Simulation summary

crystal  space group  theory  remark  total magnetic moment per atom [μ_B/atom]
manganese protactinium oxide (MnPa2O6)  I4/mmm  r2SCAN+U  -  0.00
sodium cobalt fluoride (Na2CoF6)  P4_2/mnm  r2SCAN+U  -  0.00
MgIr2Se4  Fd-3m  DFT-r2SCAN  -  0.00
Ni(OH)F  Pmn2_1  PBE+U  -  0.00
zirconium(II) iodide (ZrI2)  P31m  r2SCAN+D3  -  0.00
VSiF6  R-3  r2SCAN+U  the magnetic order is undecided  0.38
V4C2N  C2/c  DFT-r2SCAN  -  0.00
U-Mg-Rh compound UMgRh2  Fm-3m  DFT-r2SCAN  -  0.56
disulphur dichloride (S2Cl2)  Fdd2  r2SCAN+rVV10  -  0.00
beryllium dihydroxide (Be(OH)2)  I-43m  r2SCAN+rVV10  -  0.00
Ta2BSe2  P-3m1  HSE06+D3  -  0.00
Rb2PbCr2O8  R-3m  r2SCAN+rVV10  -  0.00